crystal	case	method	l$_{max}$ of the S-H bonds in the molecule [Å]	largest atomic shift in the 2D host lattice [Å]	magnetic moment from the integrated net spin density [μB]
one H2S molecule on free-standing monolayer h-BN with a triangular 16-atom hole (ten B and six N) whose 12 rim atoms are replaced by O	the relaxed defect's two sides differ, and one is called the upper, in its physisorption well on the upper side	r²SCAN+rVV10	1.344	0.07	0.00